Calculated properties

r²SCAN-D4//ωB97X-D3(BJ) predicts that the gas-phase ion-pair formation e⁻ + PtCl2(PMe3) → PtCl(PMe3)⁺ + Cl⁻ + e⁻ (remark: not checked against measurements) has a thermochemical onset at 0 K of 7.47 eV.
B2GP-PLYP-D3(BJ)//ωB97X-D3(BJ) gives the gas-phase dissociative ionization e⁻ + IrCp(vtms)(CO) → Ir(vtms)(CO) + Cp⁺ + 2 e⁻ (vtms: vinyltrimethylsilane) (remark: not checked against measurements) a thermochemical onset at 0 K of 12.52 eV.
PBE0-D3(BJ)//ωB97X-D3(BJ) predicts that the gas-phase dissociative electron attachment e⁻ + PdCp2 → PdCp⁻ (rearranged) + Cp (remark: not checked against measurements; a ground state's spin is unsure) has a thermochemical onset at 0 K of 1.20 eV.
CCSD(T)//ωB97X-D3(BJ) predicts that the gas-phase dissociative ionization e⁻ + SeMe(OSiMe3) → Se(OSiMe3) + CH3⁺ + 2 e⁻ (remark: not checked against measurements) has a thermochemical onset at 0 K of 12.38 eV.